Calculated properties

According to r2SCAN meta-GGA, an O atom (of a hydroxyl; neighbours Ga at 1.94 Å (which has 4 O), Zn at 2.04 Å (4 O), Zn at 2.10 Å (4 O); H at 0.983 Å; 0.98 Å from the defect) at interstitial H (charge -1; as a hydroxyl; nearest metals Ga at 2.3 Å, Zn at 2.4 Å, Zn at 2.6 Å, Zn at 2.7 Å and Zn at 3.0 Å) in a-Ga-Zn-O (cation ratio Ga:Zn = 1:2) (remark: not checked against measurements; a learned potential made the glass; metals trap two of the electrons, and in HSE06 such forms are almost never as stable as charge +1; includes a lasting rearrangement of the glass; without the cell's charged background, about 0.2 eV higher per unit of positive charge; with the core hole its sign may differ) has an initial-state O 1s core-level shift (CLS) from the mean O binding energy in the defect-free film of 1.74 eV and an initial-state O 1s core-level binding energy shift relative to the same atom in the defect-free structure of 1.30 eV.
According to LAK on r2SCAN geometries, a Ga atom (bonded to 5 O at 1.82 to 2.10 Å) in amorphous In-Ga oxide (In:Ga = 1:1) (defect-free, quenched sample 6) (remark: such values missed their lab check; a learned potential made the glass) has a ⁷¹Ga NMR quadrupolar coupling parameter C_Q of -16.7 MHz.
According to BEEF-vdW on rescaled rev-vdW-DF2 geometries, sulfur interstitial in the subsurface region of PtSi(011) (Si-terminated) (b < a < c setting, S coverage 1.3 nm⁻², lowest-energy site ≤ 2.37 Å deep) (remark: the same calculation in rev-vdW-DF2 missed its lab check on pure metals; a host atom moved far off its site; metastable, as a structure with a displaced host atom lies lower) has a sulfur absorption energy from H2S gas with release of H2 gas (positive = endothermic) of 3.02 eV and a ΔE relative to on-surface S of 3.94 eV.
According to r2SCAN meta-GGA, boron arsenide [F-43m, #216] ([110] compression with full transverse and shear relaxation) has a compressive true stress σ_true at 0.8% compressive strain of 2.60 GPa, a compressive true stress σ_true at 2% compressive strain of 6.81 GPa, a compressive true stress σ_true at 4% compressive strain of 14.4 GPa, a compressive true stress σ_true at 6% compressive strain of 23.0 GPa, a compressive true stress σ_true at 8% compressive strain of 32.5 GPa and a compressive true stress σ_true at 10% compressive strain of 43.2 GPa.
At the r2SCAN meta-GGA level, an O atom (bonded to 3 In and 1 Ga; 3.79 Å from the defect) at an O vacancy with one H 3.1 Å away (charge -1; as H on metal; the missing O was bonded to 4 In; the metals nearest to the vacant site are In at 1.7 Å, In at 1.9 Å, In at 2.2 Å, In at 3.1 Å and In at 3.7 Å) in amorphous indium gallium zinc oxide with an atomic ratio of In:Ga:Zn = 10:1:1 (remark: not checked against measurements; a learned potential made the glass; it may ionize in a larger cell; metals trap two of the electrons, and in HSE06 such forms are almost never as stable as charge +1; without the cell's charged background, about 0.2 eV higher per unit of positive charge; with the core hole its sign may differ) shows an initial-state O 1s core-level shift (CLS) from the mean O binding energy in the defect-free film of 0.02 eV and an initial-state O 1s core-level binding energy shift relative to the same atom in the defect-free structure of -0.15 eV.
At the r2SCAN ΔSCF level, an O atom (bonded to 2 Hf at 2.00 to 2.09 Å and 1 Ti at 2.02 Å; 2.7 Å from the defect's centre; 2.0 Å into the monoclinic HfO2(010) from the electrode's outer plane) at an O vacancy (2.2 Å into the monoclinic HfO2(010) from the electrode's outer plane) in a stack of TiN(001)/monoclinic HfO2(010)/TiN(001) capacitor (remark: atoms' shifts narrowly missed their lab check; one small model of the interface; the stack has a lower, rebuilt form; the oxide's binding energies are probably too high) shows an O 1s BE (vs. EF, calibrated to one measured line) of 530.68 eV.
At the RPBE ΔSCF on r2SCAN+rVV10 geometries level, an Al atom (bonded to O and 2 C, and to 2 Ni of the surface) of intact adsorbed AlMe2(OiPr) on clean NiSi(010) slab (Miller indices referred to the Pnma cell with b shortest) (0.44 nm⁻² coverage) (remark: its lab check passed, but had no case like this; the thin slab distorts; the surface is metastable, as it has a lower form; its calibration, in a metal, may not carry over; at best metastable, as a reacted form is lower) shows an Al 2p3/2 binding energy (referenced to the Fermi level, calibrated to one measured line) of 73.15 eV.
At the HISS level, an As dopant on an Al site (As_Al) in 2H-aluminum nitride (total spin moment of 0 μB in the 0 charge state and 1 μB in the -1 charge state) (remark: one charge is never the lowest (negative U); the carrier changes its orbital on the way; such barriers missed their lab check, and real ones can be far lower) shows a ΔEb for e⁻ capture (Marcus), initial charge state 0 of 0.01 eV and a ΔEb for h⁺ capture (Marcus), initial charge state -1 of 1.76 eV.
According to r2SCAN meta-GGA, a Ga dangling bond (backed by three N) near the interface of Si3N4 on GaN(1-100) (0.6 Å into the GaN from interface 1, Fermi level at the VBM of GaN, against H2 molecules) (remark: one site in one model; not checked against measurements) has a formation energy in charge state +1, referenced to the H-passivated site of -1.74 eV, a formation energy in charge state 0, referenced to the H-passivated site of 0.70 eV and a formation energy in charge state -1, referenced to the H-passivated site of 3.71 eV.
At the HSE06 hybrid DFT level, interstitial Pt diffusion in zinc-blende gallium arsenide [F-43m, #216] (path: the lowest for long-range travel, charge 0) (remark: the same calculation in r2SCAN missed its lab check) shows a ΔVm (> 0 if the migration barrier rises under compression) of -1.7 Å^3, a lowest slope of migration energy vs. tensile biaxial strain in the (001) plane among hop orientations of 5 meV/%, a highest slope of migration energy vs. tensile biaxial strain in the (001) plane among hop orientations of 17 meV/%, a min. dE_m/dε over orientations (uniaxial stress ∥ [110], tensile ε > 0) of -10 meV/% and a largest (most positive) strain coefficient of the migration energy among orientations, under uniaxial tension along [110] of 27 meV/%.
According to RPBE, Co at the coincidence interface of Rh(111) with Ti(0001) (one solute atom per 1.00 nm², matched at 16:13 surface cells, rotated by 13.9°, Ti strained by 1.6% and 1.6%) (remark: the same calculation in r2SCAN missed its lab check; an idealized interface, with no sites tried inside the Ti; a lower structure may exist; the conductor would break within itself first) has a Rice-Wang embrittlement energy per solute atom, signed negative for embrittlers and positive for cohesion enhancers, solute ending up on the Rh fracture surface of -0.12 eV.
According to r2SCAN+rVV10, a surface Hf atom (bonded to 4 O and 2 F, and to F of the adsorbate; 1.0 Å below the adsorbate-free surface's top heavy atom) beside intact adsorbed ClF3 on monoclinic HfO2 with a fluorinated (001) face carrying bridging fluorine at an areal density of 7.6 nm⁻² (0.95 nm⁻² coverage) (remark: one of several forms of this termination; the surface is metastable, as it has a lower form; at best metastable, as a reacted form is lower) has a d_min(Hf–O) of 1.94 angstrom, a distance from Hf to its farthest bonded O neighbor of 2.23 angstrom, a d_min(Hf–F) of 2.09 angstrom, a distance from Hf to its farthest bonded F neighbor of 2.15 angstrom and a Hf(surface)-F(adsorbate) bond distance of 2.24 angstrom.
According to LAK on r2SCAN geometries, a Ga atom (neighbours O at 1.89, 1.89, 1.92 and 2.00 Å; H at 1.81 Å; nearest metal In at 3.11 Å; 1.81 Å from the defect) at an O vacancy holding one H (charge +1; as H on metal; the missing O was bonded to 3 In and 1 Ga; nearest metals Ga at 2.0 Å, In at 2.1 Å, In at 2.2 Å, In at 2.4 Å and In at 3.6 Å) in a-In-Ga-O (cation ratio In:Ga = 3:1) (remark: such values missed their lab check; a learned potential made the glass) has a ⁷¹Ga NMR quadrupolar coupling parameter C_Q of 16.9 MHz and an asymmetry parameter of the nuclear quadrupole interaction of 0.53.
According to G0W0@ωB97X-D3(BJ)//ωB97X-D3(BJ), gaseous Ru(iPrCp) (name: (isopropylcyclopentadienyl)ruthenium) (remark: not checked against measurements) has a negative of the energy of occupied level 25 relative to vacuum, counted from the highest, degenerate levels grouped of 22.2 eV, a negative of the energy of occupied level 26 relative to vacuum, counted from the highest, degenerate levels grouped of 25.0 eV and a negative of the energy of occupied level 27 relative to vacuum, counted from the highest, degenerate levels grouped of 26.4 eV.
According to r2SCAN meta-GGA, an O atom (bonded to 1 In and 2 Ga; 2.20 Å from the defect) at interstitial H (charge +1; as a hydroxyl; nearest metals Ga at 2.5 Å, In at 2.7 Å, Ga at 2.9 Å, In at 3.1 Å and Zn at 3.1 Å) in a-InGaZnO4 (cooling rate 3 K/ps) (remark: not checked against measurements; a learned potential made the glass; without the cell's charged background, about 0.2 eV higher per unit of positive charge; with the core hole its sign may differ) has an initial-state O 1s core-level shift (CLS) from the mean O binding energy in the defect-free film of 0.28 eV and an initial-state O 1s core-level binding energy shift relative to the same atom in the defect-free structure of 0.23 eV.
According to transition-state theory on r2SCAN+rVV10, a single Bi adatom at a close-packed step of Ag(100) (remark: this method missed its lab check on barriers) has an interlayer mass-transport rate per path, hopping mechanism, downward, at 25 °C of 7e-07 s⁻¹, an interlayer mass-transport rate per path, hopping mechanism, downward, at 100 °C of 0.0035 s⁻¹, an interlayer mass-transport rate per path, hopping mechanism, downward, at 250 °C of 59 s⁻¹ and an interlayer mass-transport rate per path, hopping mechanism, downward, at 400 °C of 13000 s⁻¹.
At the r2SCAN with semicore states level, an O atom (bonded to 1 Ga and 2 Zn at 1.82 to 1.98 Å) in amorphous indium gallium zinc oxide with an atomic ratio of In:Ga:Zn = 1:1:4 (quenched, defect-free, sample ID 6) (remark: such values missed their lab check; a learned potential made the glass) shows an electric quadrupole coupling constant C_Q of the O-17 nucleus of 4.73 MHz.
According to CCSD(T) with measured sublimation enthalpies and rev-vdW-DF2's formation energy of the solid, the reaction ScCp3(g) + 3 Al(CH3CH(CH2)CH3)3(g) → Al3Sc(s) + 3 CpH(g) + 3 CH3CH(CH3)CH3(g) + 6 CH3C(CH2)CH3(g) has a ΔrH(298 K) of 3.69 eV.
According to CCSD(T)//ωB97X-D3(BJ), the gas-phase dissociative ionization e⁻ + HfCl3(NCO) → HfCl2(NCO) + Cl⁺ + 2 e⁻ (remark: not checked against measurements) has a 0 K thermochemical limit for the reaction of 18.15 eV.
According to DD-PBE0 on HSE06 geometries, the Ca–N complex (Ca_Zr–N_O) in monoclinic zirconium dioxide (charge +2, spin 1/2, on the O site with 3 Zr at a mean 2.09 Å, about C1 symmetry, nucleus: Ca with 6 O at 2.17 to 2.37 Å and 1 N at 2.94 Å, part of the defect, 2.94 Å from the atom with the most spin) has a quadrupole coupling constant e²qQ/h of ⁴³Ca of -3.19 MHz and an integrated spin magnetization in the atom's Voronoi volume of -0.001 electrons.
At the optB88-vdW//rev-vdW-DF2 level, the reaction Ni(tmeda)Cl2* → Ni(CH3N(CH2)CH2CH2N(CH3)CH3)Cl2* + H* on Al/Ni-terminated NiAl(110) precovered with 7.3 CH3 per nm² (1.64 nm² cell, tmeda: tetramethylethylenediamine) (remark: the same calculation in rev-vdW-DF2 missed its lab check on clean surfaces' barriers; further bonds break past the saddle) shows an ETS − EIS, with the adsorbed reactant as initial state of 1.33 eV and a coverage-induced shift of the transition-state energy from its clean-surface value, both relative to the gas phase of 0.37 eV.
According to HSE06 hybrid DFT, Y on Ge's site in alpha-quartz GeO2 [P3121] (charge 0, spin 1/2, about C1 symmetry, nucleus: Ge with 4 O at 1.74 Å, 3.69 Å from the atom with the most spin) (remark: a lower, rearranged state exists; the isotropic part lacks core polarization) has a ⁷³Ge isotropic HF parameter a of 0.60 MHz and a uniaxial part (A∥ − A_iso)/2 of the Ge-73 hyperfine tensor of -0.05 MHz.
At the r2SCAN+rVV10 level, the band of the Zn-O stretch of O bonded to Hf and Zn (one mode per cell) at the reacting site after the step Zn-O-H* + Hf(NMe2)4 → Zn-O-Hf(NMe2)3* + HNMe2 (earlier: ZnMe2 binds at O-H and loses Me as CH4, then H2O replaces the grafted group's Me with OH, releasing CH4) on α-cristobalite SiO2(101) with a single-silanol density of 4.9 nm⁻² (slab model with a cell area of 1.6 nm²) (remark: such values missed their lab check in r2SCAN+rVV10; the product may have lower forms) shows a harmonic vibrational wavenumber ν̃ of 454 cm⁻¹ and a harmonic freq. (deuterated, H → D) of 447 cm⁻¹.
According to ωB97X-D3(BJ), gaseous Mn(CH3)Cp has a permanent electric dipole moment (μ) of 0.77 D.